Calculated properties

α-cristobalite SiO2(101) with 2.4 OSiMe3 and 2.4 OH per nm², O atom (in C5H10O2; bonded to H and C; accepting an H bond from O) of reacted tBuCOOH (turned into C6H13O2 (with CH3 from the slab, on Si)), coverage 0.61 per nm² by r2SCAN+rVV10 (remark: one of several forms of this termination; other products may be lower) => bond length O-H 0.97 Å, bond length O-C 1.44 Å, hydrogen-bond length from H to its acceptor (accepted from O) 1.73 Å, height above the adsorbate-free surface's top heavy atom -0.8 Å
hydroxyl-terminated α-Al₂O₃(0001) at a bridging OH coverage of 15.3 nm⁻², surface O atom (bonded to H and 2 Al, and to Al of the adsorbate; donating 2 H bonds to O; 0.2 Å above the adsorbate-free surface's top heavy atom) beside reacted AlMe (turned into CH4Al (with H from the slab, on O)), coverage = 0.73/nm2 by r2SCAN+rVV10 (remark: other products may be lower) => bond length O-H 0.98 Å, shortest bond length O-Al 1.88 Å, longest bond length O-Al 2.13 Å, bond length O-Al (to the adsorbate) 1.90 Å, shortest hydrogen-bond length from H to its acceptor (donated to O) 2.10 Å
bare a-InGaZnO₄ surface, surface O atom (bonded to H, Ga and In; level with the adsorbate-free surface's top heavy atom) beside reacted acetic acid (split into C2H3O2 (on In and Zn) and H (on O)), coverage = 0.86/nm2 by r2SCAN+rVV10 (remark: one small patch, and a learned potential made the glass; other products may be lower) => bond length O-H 0.96 Å, bond length O-Ga 1.87 Å, bond length O-In 2.13 Å
p(2×2)-O/Ir(111) (0.25 ML, fcc hollow), surface O atom (bonded to H and 2 Ir; donating an H bond to F; 0.4 Å above the adsorbate-free surface's top heavy atom) beside reacted HF (split into F (on Ir) and H (on O)), coverage = 0.98/nm2 by r2SCAN+rVV10 (remark: other products may be lower) => bond length O-H 1.00 Å, bond length O-Ir 2.11 Å, hydrogen-bond length from H to its acceptor (donated to F) 1.61 Å